Within HSE06 hybrid DFT, the Zr-H pair (Zr_Si–H_i) in quartz (silica) (P3221) (charge 0, spin 1/2, about C1 symmetry, nucleus: Si with 4 O at 1.61 to 1.62 Å, 4.93 Å from the atom with the most spin) (remark: this charge is never the stable one) is found to have a net spin on the atom (in its Voronoi cell) of 0.004 electrons, a net s spin on the atom (in its PAW sphere) of 0.002 electrons and a net p spin on the atom (in its PAW sphere) of 0.002 electrons.

A surface Co atom (bonded to 9 Co, and to C of the adsorbate; 0.1 Å above the adsorbate-free surface's top heavy atom; one of 3 alike) beside reacted GaEt3 (split into C4H10Ga (on Co) and C2H5 (on Co)) on pristine Co(0001) (surface coverage 1.19 nm⁻²) was studied in r2SCAN ΔSCF on r2SCAN+rVV10 geometries (remark: its lab check passed, but had no case like this; other products may be lower; about the mean of a spin-split line), where its core-level Co 2p3/2 binding-energy shift (relative to the substrate's own line) equals -0.06 eV, its initial-state part of the Co 2p3/2 shift (relative to the substrate's own line) equals -0.11 eV and its final-state (screening) part of the Co 2p3/2 shift (relative to the substrate's own line) equals 0.05 eV.

Al–N bond cleavage in Al(OH)2(H2O)-NHAl(OH)2(H2O) (a cluster model of AlN) by HBr in aqueous solution (1 M pre-complexed etchant, +3 explicit H2O, direct reaction, no adduct formed) was studied in B3LYP-D4/C-PCM (remark: this method missed its lab check; the metal has fewer neighbors than in many solids, so may react far more easily than its film; the metal may hold too few waters; ωB97M-V's barriers on metals are below measured ones; forms with a further bridge, which can be much lower, were left out), where its Gibbs energy rise at 25 °C (between the two points that set ωB97M-V's barrier) equals 69.1 kJ/mol.

HCHO* dissociation to CH2* and O* on the Ru(0001) surface with 1.9 preadsorbed EtCp ligands per nm² (A = 1.59 nm²) was studied in harmonic transition-state theory on r2SCAN+rVV10//rev-vdW-DF2 (remark: the same calculation in rev-vdW-DF2 missed its lab check on clean surfaces' barriers; any barrier to entering the layer is left out), where its log10 of the reaction probability per collision from the gas (300 °C, if the layer doesn't block it) equals 0.0.

Within DFT-LDA, a 5-layer stack of WS2 in AbA BcB CbC BaB AcA stacking (sites lettered from the bottom, anions in capitals) (remark: not checked against measurements) is found to have a spacing between the facing atomic planes of layers 1 and 2 (from the bottom) of 2.938 Å, a spacing between the facing atomic planes of layers 2 and 3 (from the bottom) of 2.945 Å, a spacing between the facing atomic planes of layers 3 and 4 (from the bottom) of 2.945 Å and a spacing between the facing atomic planes of layers 4 and 5 (from the bottom) of 2.938 Å.

the gas-phase dissociative ionization e⁻ + GaCl3(py) → GaCl3 + pyridine⁺ + 2 e⁻ (py: pyridine) was studied in r2SCAN-D4//ωB97X-D3(BJ) (remark: not checked against measurements), where its thermochemical threshold energy at 0 K equals 10.33 eV.

Within DD-PBE0 on HSE06 geometries, Co at the Ga position (Co_Ga) in wurtzite gallium nitride (P63mc) (charge 0, spin 2, about Cs symmetry, nucleus: Ga with 4 N at 1.94 to 1.96 Å, 3.18 Å from the atom with the most spin) is found to have a quadrupole coupling eQVzz/h of ⁶⁹Ga of 2.37 MHz and a net spin on the atom (in its Voronoi cell) of 0.009 electrons.

F at the N position (F_N) in boron nitride (BN) (F-43m) (charge-neutral) was studied in r2SCAN + T-matrix and Boltzmann transport (remark: this method missed its lab check; rough, as a distortion around the defect is nearly unstable), where its lattice thermal conductivity at 300 K (1e17 defects/cm³) equals 811 W/(m K), its lattice thermal conductivity at 300 K (1e18 defects/cm³) equals 787 W/(m K), its lattice thermal conductivity at 300 K (1e19 defects/cm³) equals 660 W/(m K), its lattice thermal conductivity at 300 K (1e20 defects/cm³) equals 328 W/(m K) and its lattice thermal conductivity at 300 K (1e21 defects/cm³) equals 94.6 W/(m K).

the gas-phase dissociation 4-FC6H4NH2 → C6H4F (SMILES Fc1cc[c]cc1) + NH2 (parent molecule: 4-fluoroaniline) was studied in ωB97M-V//ωB97X-D3(BJ) (remark: not checked against measurements), where its bond dissociation energy at 0 K equals 4.47 eV.

Within r2SCAN-D4/SMD//B3LYP-D4 with no outer waters, the aqueous conversion of [HfF3(OH)(H2O)2] (octahedral, singlet) to [HfF3(OH)(H2O)3] (capped octahedral, singlet) (balanced by liquid water) (remark: not checked against measurements) is found to have a standard Gibbs energy change at 25 °C of 26.2 kJ/mol.

a regular O atom near the interface of amorphous HfO2 on amorphous In3GaZn2O8 (2.8 Å into the amorphous In3GaZn2O8 from interface 2, total charge +1, reaction: O-H → H on another O, sought towards the channel's middle) was studied in HISS + transition-state theory with a kT/h prefactor (remark: one path at one site in one model; the products have a lower arrangement; not checked against measurements), where its log10 of the zero-point-corrected reverse rate per second (at 125 °C) equals 8.4 and its log10 of the zero-point-corrected reverse rate per second (at 400 °C) equals 10.5.

Within HISS, amorphous InGaZnO4 (quenching rate = 3 K/ps) with one O atom replaced by F (E_F = E_CBM, chemical potentials from ½F2 and ½O2, O site with bonds of 1.85 Å to Ga, 1.97 and 2.14 Å to Zn and 2.21 Å to In before substitution) (remark: a learned potential made the glass; not checked against measurements; one site in one model) is found to have a formation energy (charge +1) of -0.50 eV.

Within PBEsol on rescaled r2SCAN geometries, a free-standing 0.76 nm thick (100) film of Rh (Fm-3m) (4 atomic layers, with 6.9 O atoms/nm² adsorbed in an ordered layer on the top face, 300 K, current along [011]) (remark: not checked against measurements; for the clean film: functionals differ widely on its moments) is found to have a ratio to the clean film's ballistic conductance (along the same crystal direction) of 0.559.

Within r2SCAN+rVV10, polar orthorhombic ZrO2 (space group Pca2₁) ((011) film, +2% epitaxial strain) is found to have an effective coordination number of Zr of 6.6, a mean bond length of Zr of 2.154 Å, an effective coordination number of O of 3.3 and a mean bond length of O of 2.154 Å.

Within harmonic transition-state theory on RPBE//rev-vdW-DF2, the surface reaction NHN_ads → N2_ads + H_ads on single-crystal Mo(321) is found to have a log10 of the forward rate constant in s⁻¹ (200 °C) of 7.1, a log10 of the forward rate constant in s⁻¹ (300 °C) of 8.2, a log10 of the forward rate constant in s⁻¹ (400 °C) of 8.9 and a log10 of the backward rate constant in s⁻¹ (300 °C, per site at unit coverages) of -1.1.

Within transition-state theory with Eckart tunneling on ωB97M-V//ωB97X-D3(BJ), the homogeneous gas-phase silylation step Al(CH3)3 + Si2H6 → Al(SiH3)(CH3)2 + SiH3CH3 (remark: not checked against measurements) is found to have a log10 of the reaction probability per collision (100 °C, high-pressure limit) of -24.3, a log10 of the reaction probability per collision (200 °C, high-pressure limit) of -20.4, a log10 of the reaction probability per collision (300 °C, high-pressure limit) of -17.7 and a log10 of the reaction probability per collision (400 °C, high-pressure limit) of -15.9.

an O vacancy near the interface of amorphous HfO2 on amorphous Al2O3 (5.1 Å into the amorphous Al2O3 from interface 2, at a site bonded to 3 Al) was studied in HISS (remark: one site in one model; shallow levels aren't counted; a lower structure may be missing), where its stable charge with the Fermi level at the VBM of amorphous HfO2 equals 2 e and its stable charge with the Fermi level at the CBM of amorphous HfO2 equals 0.00 e.

dissociation of adsorbed Si3H8 into adsorbed SiH3SiH2SiH2 and an adsorbed H atom on Si-terminated MnP-type RhSi(011) (axes b < a < c) was studied in r2SCAN+rVV10//rev-vdW-DF2 (remark: not checked against measurements), where its reaction energy (each species adsorbed separately) equals -1.24 eV.

V_O in Pt(111)/a-SiO2/Pt(111) (1.5 angstrom from the electrode's outer atomic plane at interface no. 1, bonding partners 2 Pt and 1 Si, 9.9×10¹³ per square centimetre) was studied in DFT (PBEsol) (remark: one site in one model; includes a wider rearrangement of the stack; not checked against measurements), where its formation energy at the electrode's Fermi level (against O2 molecules) equals 1.82 eV, its scavenging energy to move this site's O into the electrode (negative if favourable) (between the electrode's inner atoms) equals 2.83 eV and its energy to move this site's O to the nearer interface (negative if favourable) equals 0.16 eV.

the reaction BHOC(CF3)(CHC(CF3)(O))* → hfac* + BH* on Ir(211) (hfac: hexafluoroacetylacetonate) was studied in rev-vdW-DF2 (remark: this method missed its lab check), where its activation barrier from the adsorbed reactant equals 0.91 eV.

Within r2SCAN+rVV10, hydroxylated rutile SnO2(110), with 4.7 terminal OH and 4.7 bridging OH per nm², after replacing 2.3 OH per nm² by Cl (cell area 1.29 nm²) (remark: sensitive to the slab's thickness) is found to have a mean Bader charge (added Cl bonded to 1 Sn) of -0.61 e and a mean Cl-Sn bond length (added Cl bonded to 1 Sn) of 2.414 Å.

a 5-layer stack of MoSe2 in AbA CaC AbA CaC AbA stacking (sites lettered from the bottom, anions in capitals) was studied in DFT-LDA (remark: not checked against measurements), where its valence band maximum relative to the vacuum above equals -5.211 eV and its conduction band minimum relative to the vacuum above equals -4.389 eV.

polar orthorhombic (Pca21) HfO2 ((001) film at -1% biaxial strain, uniform polarization reversal with oxygen crossing the cation planes, through Pbcm) was studied in DFT-LDA (remark: the same calculation in r2SCAN+rVV10 missed its lab check; real films switch at far lower fields), where its intrinsic coercive field from the path's steepest slope (forward) equals 19.1 MV/cm and its intrinsic coercive field from the path's steepest slope (backward) equals 19.2 MV/cm.

Within DFT-LDA, w-GaN with 50% Sc on the cation sublattice, ordered as complete columns parallel to c (fully relaxed Ga24Sc24N48 supercell) (remark: not checked against measurements) is found to have a static permittivity perpendicular to c (at fixed strain) of 11.50 and a static permittivity along c (at fixed strain) of 15.05.

Pt_Mo in free-standing monolayer 2H-MoTe2 was studied in HSE06 hybrid DFT (remark: the defect holds the carrier little better than the perfect sheet does; such values missed their lab check), where its transition level above valence band (-1/-2) equals 1.61 eV, its transition level below conduction band (-1/-2) equals -0.04 eV and its transition level relative to the vacuum level (-1/-2) equals -3.60 eV.

Within LDA on r2SCAN+rVV10 geometries, a free-standing (100) film of 6 cation layers cut from brookite (Pbca) TiO2 (indexed on a 9.2 × 5.4 × 5.1 Å cell, with 1 HF taken up on each face per 28 Å² cell) (remark: not checked against measurements) is found to have a surface energy (mean of both faces, relative to the crystal and free HF at 0 K) of 0.1 J/m² and an energy change from the bare film (per HF taken up, negative if favorable) of -1.850 eV.

Within HSE06 on r2SCAN geometries, aluminum nitride (AlN) (P63mc) (WZ structure, constant hydrostatic P = 8 GPa, tension ∥ [2-1-10], other σ_ij relaxed, σ and ε referenced to the hydrostatic state at P) (remark: not checked against measurements) is found to have an ideal tensile strength (estimated at r2SCAN's peak strain) of 32.0 GPa.

Within CCSD(T)//PBE0-D3(BJ), the gas-phase reaction ScBr3 → ScBr2 + Br (remark: not checked against measurements; the program warned about an electronic state) is found to have a bond dissociation enthalpy at 298 K of 453.0 kJ/mol.

Within DD-RSH-CAM, interstitial Pd in beta-Ga2O3 (C2/m) is found to have a distance from the Pd atom to its nearest neighbour, O (charge +4) of 1.94 Å, a distance from the Pd atom to its nearest neighbour, O (charge +2) of 1.93 Å, a distance from the Pd atom to its nearest neighbour, O (charge +1) of 1.98 Å and a distance from the Pd atom to its nearest neighbour, O (charge 0) of 1.98 Å.

An O atom (bonded to 1 In, 1 Ga and 1 Zn; 3.87 Å from the defect) at interstitial H (charge -1; as a hydroxyl; nearest metals Ga at 2.3 Å, Zn at 2.6 Å, Ga at 2.7 Å, Zn at 2.9 Å and Zn at 3.3 Å) in amorphous multicomponent oxide with In, Ga and Zn cations in a mole ratio of 1:3:2 was studied in LAK on r2SCAN geometries (remark: such values missed their lab check; a learned potential made the glass; metals trap two of the electrons, and in HSE06 such forms are almost never as stable as charge +1), where its quadrupole coupling C_Q of ¹⁷O equals 4.91 MHz.

Within TASK, a near-interface H_i at the GaN(0001)/pseudomorphic Al0.25Ga0.75N interface (depth 2.7 Å in GaN from interface 1 between Ga-face (0001) GaN and Al0.25Ga0.75N, coordinated by 1 N at q = +1, by 3 Ga at q = -1) (remark: one site in one model; shallow levels aren't counted; its depth differs with its charge) is found to have a stable charge with the Fermi level at the VBM of GaN of 1 e and a stable charge with the Fermi level at the CBM of GaN of -1 e.

perovskite-phase SrHfO3 with Ca occupying 4 of the Sr sites in 8 formula units (single SQS cell, stress σ = 0, SG Pm, pseudocubic setting with a ≤ b ≤ c) was studied in PBEsol on r2SCAN+rVV10 geometries (remark: not checked against measurements), where its mean Born effective charge of Hf along a equals 5.64 e, its mean Born effective charge of Hf along b equals 5.63 e, its mean Born effective charge of Hf along c equals 5.70 e, its mean Born effective charge of O along a equals -2.69 e, its mean Born effective charge of O along b equals -2.70 e and its mean Born effective charge of O along c equals -2.74 e.